First-principles data

PW91 predicts that SiGe [Pmna] (+4.5% shear strain between [100] and [010]) has an energy relative to the unstrained cell of 5.762 meV/atom and a shear stress of 1.855 GPa.
MEAM (force field) gives MnFeNi6 [P4/mmm] (+3.6% biaxial strain in the (110) plane, other dimensions held) an energy relative to the unstrained cell of 34.62 meV/atom and a mean in-plane stress, positive in tension of 12.46 GPa.
PBEsol predicts that Ga2PAs [Pmn21] (+0.8% uniaxial strain along [010]) has an energy relative to the unstrained cell of 0.478 meV/atom and a uniaxial stress, positive in tension of 0.980 GPa.
Stillinger-Weber (force field) predicts that ordered ZnS0.75Te0.25 [Cm] (-3% biaxial strain in the (001) plane) has an energy relative to the unstrained cell of 17.35 meV/atom and a mean in-plane stress, positive in tension of -4.286 GPa.